First-principles data

With GGA-PBEsol, we obtain for monoclinic Zr9O2N4 (C2/m, no. 12) a shear modulus of 92 GPa and a modulus of elasticity of 239 GPa.
Calculations on orthorhombic Rb2C2O4 (Pbam, no. 55) with r2SCAN+rVV10 yield a shear modulus of 10 GPa and a modulus of elasticity of 29 GPa.
With r²SCAN, we obtain for cubic Pd6Ag2S (Fm-3m, no. 225) a shear modulus of 23 GPa and a modulus of elasticity of 66 GPa.
Calculations on Be15AlSi16As32 (I-4) with r²SCAN yield a shear modulus of 55 GPa and a modulus of elasticity of 134 GPa.
With r²SCAN, we obtain for triclinic RuZn8Ge7As12P4 (P1, no. 1) a shear modulus of 45 GPa and a modulus of elasticity of 112 GPa.
Calculations on PaTc2Al (Fm-3m) with r²SCAN yield a shear modulus of 41 GPa and a modulus of elasticity of 114 GPa.
Calculations on orthorhombic ordered MgTe0.75S0.25 (Pmm2, no. 25) with r²SCAN yield a shear modulus of 15 GPa and a modulus of elasticity of 41 GPa.
Calculations on cubic Mg24Ni7PdO32 (Pm-3m, no. 221) with r2SCAN+U yield a shear modulus of 127 GPa and a modulus of elasticity of 307 GPa.
With r2SCAN+U, we obtain for cubic ZnNiAl4O8 (F-43m, no. 216) a shear modulus of 82 GPa and a modulus of elasticity of 219 GPa.
Calculations on hexagonal Ni2SiTe2 (P63/mmc, no. 194) with r2SCAN+rVV10 yield a shear modulus of 11 GPa and a modulus of elasticity of 29 GPa.
Calculations on orthorhombic SrLaAuSi3 (Fmmm, no. 69) with r²SCAN yield a shear modulus of 56 GPa and a modulus of elasticity of 138 GPa.
With r²SCAN, we obtain for Li3AlH6 (R-3) a shear modulus of 26 GPa and a modulus of elasticity of 63 GPa.